DFT results

Compound & Space group & Case & Method & Work function [eV] \\
\hline
ZrWMo(101) surface & Imma & terminated by W$_2$Mo over Zr & DFT (r2SCAN) & 4.76 \\
FeIr$_3$(110) surface & Pm$\bar{3}$m & terminated by FeIr over 2 Ir & DFT (r2SCAN) & 4.80 \\
Sc$_5$Rh$_4$Si$_{10}$(100) surface & P4/mbm & terminated by Sc over Si & DFT (r2SCAN) & 3.73 \\
nickel germanide(0001) surface & P6$_3$/mmc & terminated by a half layer of Ni over Ge & DFT (r2SCAN) & 4.33 \\
SmRhSi$_3$(101) surface & I4mm & terminated by a half layer of Sm over Si & DFT (r2SCAN) & 3.18 \\
LaNiSb & F-43m & (111) surface, ending in Sb over Ni & DFT (r2SCAN) & 5.11 \\
MnGaAl(101) surface & P4$_2$/mmc & terminated by a half layer of Mn over 2 Ga & DFT (r2SCAN) & 4.22 \\
FeNiP(0001) surface & P$\bar{6}$2m & terminated by Ni$_3$P$_2$ over Fe$_3$P & DFT (r2SCAN) & 5.03 \\